First-principles data

Crystal  Space group  Case  Theory  Remark  Result
amorphous indium gallium zinc oxide with an atomic ratio of In:Ga:Zn = 1:1:4  -  O atom (bonded to 4 Zn; to 1 In and 3 Zn without the defect; 1.50 Å from the defect) at interstitial H (charge -1; as a hydroxyl; nearest metals Zn at 2.2 Å, Zn at 2.3 Å, In at 2.5 Å, Zn at 2.7 Å and Zn at 2.9 Å)  r2SCAN  such values missed their lab check; a learned potential made the glass; metals trap two of the electrons, and in HSE06 such forms are almost never as stable as charge +1; includes a lasting rearrangement of the glass  C_Q(¹⁷O) -2.00 MHz; EFG asymmetry parameter η 0.86
CH3CCH adsorbed on Mo(110)  -  -  detailed balance with unit sticking on rev-vdW-DF2  this method missed its lab check on binding energies  log10 of the desorption rate constant in s⁻¹ at 200 °C -24.8; log10 of the desorption rate constant in s⁻¹ at 300 °C -17.5; log10 of the desorption rate constant in s⁻¹ at 400 °C -12.3
gas-phase DEA reaction e⁻ + MoF → Mo⁻ + F  -  -  B2GP-PLYP-D3(BJ)//ωB97X-D3(BJ)  not checked against measurements  thermochemical threshold Eth(0 K) 4.27 eV
isolated system of one neutral sulfur atom and one neutral krypton atom  -  lowest-lying state found, central collision (b = 0), energy in the centre-of-mass frame  scalar-relativistic LDA  not checked against measurements  r_min(E = 1 eV) 1.954 angstrom; r_min(E = 3 eV) 1.773 angstrom; r_min(E = 10 eV) 1.543 angstrom; r_min(E = 30 eV) 1.309 angstrom; r_min(E = 100 eV) 1.032 angstrom; r_min(E = 300 eV) 0.761 angstrom
4H-silicon carbide  P6_3mc  interstitial hydrogen atom paired with antisite carbon on the silicon sublattice, 4H polytype, charge -1, Cs symmetry, local vibrational mode: the 2nd highest of 3, a bend or wag of H across its bond to C  r2SCAN  -  kinetic energy distribution (KED) fraction for the H atom in the defect 0.93; fractional contribution to the mode's kinetic energy from one C neighbor 1.63 Å from the defect C (top contributor of 2 such neighbors) 0.03; fraction of the mode's kinetic energy on a C atom 1.63 Å from the defect C (smaller fraction of 2 such atoms) 0.02; angle between the c axis and the displacement of the defect H atom 87 deg
tetragonal (P42/nmc) Hf0.5Zr0.5O2 with Si on 6.25% of the cation sites  -  stress-free, one quasi-random Hf15Zr15Si2O64 cell  r2SCAN+rVV10  not checked against measurements; the tetragonal cell is distorted, and is tetragonal only on average  pseudocubic lattice parameter, shortest axis 5.041 angstrom; second-longest pseudocubic lattice parameter 5.059 angstrom; largest pseudocubic lattice parameter 5.200 angstrom
amorphous SiO2 with 4.1×10¹⁴ OH/cm²  -  reaction Mo(CO)6 → Mo(CO)5* + CO at a full inhibitor layer of CF3COOH (bound by CF3COOH + OH* → C2O2F3* + H2O; 3.4 per nm²), less one molecule per cell,, slab cell with a surface area of 1.45 nm²  r2SCAN+rVV10  not checked against measurements; one patch of a glass that a learned potential made; the slab has a lower form  ΔE‡ relative to the separated reactants 0.76 eV; activation energy from the adsorbed state 1.44 eV; ΔETS, inhibited minus uninhibited surface, each at its best site 0.38 eV; reaction energy with the products still adsorbed, referenced to the separated reactants 0.38 eV; reaction energy from the separated reactants to the separated products 0.60 eV
zinc-doped cubic rocksalt GaN (12.5% of cation sites) with a compensating nitrogen deficiency of 4.17% of the N sites  -  no applied stress, one SQS realization with cell contents Ga42Zn6N46  r2SCAN+rVV10  not checked against measurements  a lattice parameter 4.243 angstrom
aqueous half-reaction [WO2(OH)2(H2O)2] + H⁺ + e⁻ ⇌ [WO(OH)3(H2O)2]  -  -  PBE0-D3(BJ)/SMD//B3LYP-D4 with no outer waters  the same calculation in ωB97M-V/SMD missed its lab check; the method's mean absolute error on like measurements is 0.38 V  E° vs SHE -0.60 V
otherwise chlorine-covered silicon (001)-(2×1) surface  -  reaction AsH3(g) → AsH2* + H* (dissociative adsorption) at the two atoms of one dimer (bare Si and bare Si), lateral cell area of 2.36 nm²  r2SCAN+rVV10  this method missed its lab check on barriers  activation barrier relative to the adsorbed state 0.53 eV; ΔETS with reactants at infinite separation as reference -0.64 eV; backward reaction barrier 2.03 eV
reaction Zn(C2H5)(hfac)* → Zn(hfac)* + C2H5* on Rh(111)  -  hfac: hexafluoroacetylacetonate  optB88-vdW//rev-vdW-DF2  the same calculation in rev-vdW-DF2 missed its lab check  transition-state energy relative to the adsorbed reactant 0.14 eV; TS energy vs. gas-phase reactant -2.52 eV
the aqueous cleavage of the Si-P bond of SiH2(OH)-PH2 (a cluster model of phosphorus-doped silicon) by HF  -  3 further explicit waters, etchant at 1 mol/L, associative path  LC-ωPBE-D3(BJ)/SMD//B3LYP-D4  this method missed its lab check  Gibbs free energy barrier at 25 °C (largest rise from the reactants or any preceding minimum) 54.2 kJ/mol; base-10 logarithm of the per-bond Eyring rate in s⁻¹ at 25 °C and an etchant concentration of 1 mol L⁻¹ 3.3
O-site Bi in free-standing BiOCl single layer  -  -  rev-vdW-DF2  the same atoms are lower as another defect; one charge is never the lowest in HSE06 (negative U); such values missed their lab check  (+1/0) defect level above the top of the valence band 2.03 eV; (+1/0) defect level below the bottom of the conduction band 0.72 eV; charge-state transition energy E(+1/0) on the absolute vacuum scale -5.63 eV; (0/-1) defect level above the top of the valence band 1.77 eV; (0/-1) defect level below the bottom of the conduction band 0.98 eV; charge-state transition energy E(0/-1) on the absolute vacuum scale -5.89 eV
fluorinated monoclinic ZrO2(-111), with 18.0 F per nm²  -  etch step HCl(g) → Cl (on 1 Zr) + H (on 1 O) (HCl splitting its H-Cl bond, starting over Zr and O), 1.33 nm² slab model  r2SCAN+rVV10  the saddle covers only a later part of the step; the surface is metastable, as it has a lower form  ZPE(TS) − ZPE(adsorbed reactant) -0.04 eV; zero-point energy correction to the TS energy with respect to the isolated reactants 0.01 eV
an O vacancy near the interface of amorphous HfO2 on monolayer WSe2  -  2.0 Å into the amorphous HfO2 from interface 2, at a site bonded to 3 Hf, Fermi level at the VBM of monolayer WSe2, against O2 molecules  r2SCAN+rVV10  one site in one model; the defect moves or rebonds away from this site; not checked against measurements  defect formation energy E_f for q = 0 4.33 eV
bare Ru(0001) versus methylated amorphous SiO2 (a model of SiOCH), with 2.8 Si-CH3 and 1.4 OH per nm²  -  initial uptake of tricarbonyl(trimethylenemethane)ruthenium after the inhibitor C6H6 (100 Pa; a layer with a one-molecule gap in each cell wherever it stays), precursor at 10 Pa  transition-state theory on rev-vdW-DF2//r2SCAN+rVV10 (no better than guessing on published processes)  this method missed its lab check on sticking probabilities; first steps on ideal surfaces, not a film's selectivity; one patch of a glass that a learned potential made; the slab may have a lower form; this approach missed its lab check on selectivity; uptake on Ru(0001) may be too high; uptake on SiOCH may be too low  log10(R_Ru(0001)/R_SiOCH) for uptake at 150 °C 11.3
rutile titanium dioxide  P4_2/mnm  oxygen-site boron  r2SCAN  -  nearest-neighbor B-O distance (charge state +5) 1.48 angstrom; displacement of B from the lattice site in charge state +5 1.79 angstrom; nearest-neighbor B-O distance (charge state +4) 1.47 angstrom; displacement of B from the lattice site in charge state +4 1.80 angstrom
m-hafnium oxide  -  interstitial ruthenium atom, charge +2, spin 1, about Ci symmetry, nucleus: Hf with 7 O at 2.04 to 2.21 Å, 2.97 Å from the atom with the most spin, mean of 2 alike  PBEsol on HSE06 geometries  hardly checked against measurements for such a metal; the ground state is unsure; the isotropic part lacks core polarization  isotropic hyperfine coupling constant of ¹⁷⁷Hf 4.87 MHz; axial part (A∥ − A_iso)/2 of the ¹⁷⁷Hf hyperfine tensor -0.21 MHz
an isolated pair of neutral Sn and Bi atoms  -  lowest electronic state found, relative to the separate atoms  scalar-relativistic Hartree-Fock  not checked against measurements; lacks spin-orbit coupling, which matters here  interatomic potential at 1.2 Å 155.6 eV; interatomic potential at 1.3 Å 101.9 eV; interatomic potential at 1.4 Å 67.45 eV; interatomic potential at 1.5 Å 45.06 eV; interatomic potential at 1.6 Å 30.23 eV; interatomic potential at 1.8 Å 13.48 eV
reaction TaCl4(NH2)(g) + e⁻ → TaCl4⁺(g) + NH2⁻(g) + e⁻  -  -  ωB97M-V//ωB97X-D3(BJ)  not checked against measurements  thermochemical threshold Eth(0 K) 10.16 eV
RuAl(110) (clean surface)  -  Cl atom (bonded to Al, and to Ru of the surface; one of 2 alike) of intact adsorbed AlMeCl2, surface coverage 1.00 nm⁻²  PBEsol ΔSCF on r2SCAN+rVV10 geometries  its lab check passed, but had no case like this; at best metastable, as a reacted form is lower  binding energy of the Cl 2p3/2 photoemission line (zero at the Fermi level, calibrated using one measured line) 198.81 eV
the gas-phase dissociative ionization e⁻ + ZnCl2(NH3) → ZnCl(NH3)⁺ + Cl + 2 e⁻  -  -  CCSD(T)//ωB97X-D3(BJ)  not checked against measurements  thermochemical threshold Eth(0 K) 10.73 eV
commensurately strained Al0.25Ga0.75N on (0001) GaN  -  Al atom (bonded to 3 N at 1.85 Å; 2.1 Å from the defect's centre; 1.2 Å into the Al0.25Ga0.75N from the interface at the N face (000-1) of GaN) at an N vacancy (charge +1; 0.9 Å into the GaN from the interface at the N face (000-1) of GaN) in a stack  r2SCAN ΔSCF on HSE06 geometries  atoms' shifts narrowly missed their lab check; one small model of the interface; the alloy is an ordered stand-in; the frozen core made Al's shifts 12% off in test molecules  ΔBE (Al 2p, same atom, with defect minus without) 0.78 eV
reaction of the F⁻ anion with the silicon nitride model compound Si(OH)3-NHSiH3 to break the Si–N bond under aqueous conditions  -  no further explicit waters, etchant at 1 mol/L, an alternative to the lowest path found, associative path  PBE0-D3(BJ)/SMD//B3LYP-D4  this method missed its lab check; with so few waters the separated reactants lie too high, so the etchant seems too reactive; ωB97M-V's Si-N barriers are far below those from measured etch rates  Gibbs free energy barrier at 25 °C (largest rise from the reactants or any preceding minimum) 100.8 kJ/mol